DFT results

Within r2SCAN, Pd2 Pt9 Ti1 in P4/mmm is found to have a mean atoms-in-molecules (AIM) basin volume for Ti of 8.6 Å3, a mean atoms-in-molecules (AIM) basin volume for Pd of 13.7 Å3 and a mean atoms-in-molecules (AIM) basin volume for Pt of 16.2 Å3.
Within r²SCAN+rVV10, C₂₄H₁₆Cu₂FeI₄N₈ in P1̄ is found to have a mean atoms-in-molecules (AIM) basin volume for Cu of 14.4 Å3, a mean atoms-in-molecules (AIM) basin volume for Fe of 7.8 Å3, a mean atoms-in-molecules (AIM) basin volume for C of 11.2 Å3, a mean atoms-in-molecules (AIM) basin volume for N of 14.9 Å3, a mean atoms-in-molecules (AIM) basin volume for H of 5.8 Å3 and a mean atoms-in-molecules (AIM) basin volume for I of 39.7 Å3.
Within r2SCAN, Pd8 Se1 Zn2 in P4/mmm is found to have a mean atoms-in-molecules (AIM) basin volume for Pd of 16.1 Å3, a mean atoms-in-molecules (AIM) basin volume for Zn of 11.3 Å3 and a mean atoms-in-molecules (AIM) basin volume for Se of 16.4 Å3.
Ag2 Hf1 Zn3 in P6/mmm was studied in r2SCAN, where its mean atoms-in-molecules (AIM) basin volume for Hf equals 17.4 Å3, its mean atoms-in-molecules (AIM) basin volume for Ag equals 18.6 Å3 and its mean atoms-in-molecules (AIM) basin volume for Zn equals 14.9 Å3.
Within r2SCAN, LiSrPO4 in P61 is found to have a mean atoms-in-molecules (AIM) basin volume for Li of 3.0 Å3, a mean atoms-in-molecules (AIM) basin volume for Sr of 17.2 Å3, a mean atoms-in-molecules (AIM) basin volume for P of 2.8 Å3 and a mean atoms-in-molecules (AIM) basin volume for O of 16.4 Å3.
Ag1 La6 Si2 in Immm was studied in r2SCAN, where its mean atoms-in-molecules (AIM) basin volume for La equals 30.3 Å3, its mean atoms-in-molecules (AIM) basin volume for Ag equals 37.9 Å3 and its mean atoms-in-molecules (AIM) basin volume for Si equals 29.6 Å3.
Within r2SCAN, As3 K1 O12 Sn2 in R3̄c is found to have a mean atoms-in-molecules (AIM) basin volume for K of 21.0 Å3, a mean atoms-in-molecules (AIM) basin volume for Sn of 9.6 Å3, a mean atoms-in-molecules (AIM) basin volume for As of 7.8 Å3 and a mean atoms-in-molecules (AIM) basin volume for O of 17.1 Å3.
Within r2SCAN, VMn2CoIr2Ga2 in P-4m2 is found to have a mean atoms-in-molecules (AIM) basin volume for V of 10.6 Å3, a mean atoms-in-molecules (AIM) basin volume for Mn of 10.5 Å3, a mean atoms-in-molecules (AIM) basin volume for Co of 11.8 Å3, a mean atoms-in-molecules (AIM) basin volume for Ir of 20.2 Å3 and a mean atoms-in-molecules (AIM) basin volume for Ga of 11.7 Å3.
calcium metavanadate in C2/m was studied in r2SCAN, where its mean atoms-in-molecules (AIM) basin volume for Ca equals 12.0 Å3, its mean atoms-in-molecules (AIM) basin volume for V equals 7.2 Å3 and its mean atoms-in-molecules (AIM) basin volume for O equals 16.6 Å3.
Within r²SCAN+rVV10, Cl6 Li1 Na1 Nb1 in P3̄1c is found to have a mean atoms-in-molecules (AIM) basin volume for Na of 9.2 Å3, a mean atoms-in-molecules (AIM) basin volume for Li of 3.5 Å3, a mean atoms-in-molecules (AIM) basin volume for Nb of 12.1 Å3 and a mean atoms-in-molecules (AIM) basin volume for Cl of 30.6 Å3.
Within r2SCAN, Mn3 Se2 Sn2 in R3̄m is found to have a mean atoms-in-molecules (AIM) basin volume for Mn of 13.5 Å3, a mean atoms-in-molecules (AIM) basin volume for Sn of 26.4 Å3 and a mean atoms-in-molecules (AIM) basin volume for Se of 25.3 Å3.
Within r²SCAN+U, Y2MgCrO6 in P-1 is found to have a mean atoms-in-molecules (AIM) basin volume for Y of 12.5 Å3, a mean atoms-in-molecules (AIM) basin volume for Mg of 4.3 Å3, a mean atoms-in-molecules (AIM) basin volume for Cr of 6.5 Å3 and a mean atoms-in-molecules (AIM) basin volume for O of 12.4 Å3.
Within r²SCAN+rVV10, KInPaCl6 in P-31c is found to have a mean atoms-in-molecules (AIM) basin volume for K of 21.8 Å3, a mean atoms-in-molecules (AIM) basin volume for In of 32.1 Å3, a mean atoms-in-molecules (AIM) basin volume for Pa of 19.7 Å3 and a mean atoms-in-molecules (AIM) basin volume for Cl of 36.1 Å3.
Mg2PtCu3 in R-3m was studied in r2SCAN, where its mean atoms-in-molecules (AIM) basin volume for Mg equals 6.1 Å3, its mean atoms-in-molecules (AIM) basin volume for Pt equals 28.3 Å3 and its mean atoms-in-molecules (AIM) basin volume for Cu equals 15.8 Å3.
hexabromodisilane in C2/m was studied in r²SCAN+rVV10, where its mean atoms-in-molecules (AIM) basin volume for Si equals 9.3 Å3 and its mean atoms-in-molecules (AIM) basin volume for Br equals 40.4 Å3.
Within r2SCAN, Ge2 Hf1 Ni4 Sc2 Si2 in Immm is found to have a mean atoms-in-molecules (AIM) basin volume for Sc of 10.2 Å3, a mean atoms-in-molecules (AIM) basin volume for Hf of 14.3 Å3, a mean atoms-in-molecules (AIM) basin volume for Ni of 13.4 Å3, a mean atoms-in-molecules (AIM) basin volume for Ge of 20.4 Å3 and a mean atoms-in-molecules (AIM) basin volume for Si of 14.2 Å3.